{"formula": "PbF2", "sg": "Fm-3m", "case": "temperature: 300, carriers: electrons, doping: 19", "xc": "r2SCAN meta-GGA", "longitudinal elastic stiffness given to AMSET [GPa]": 110}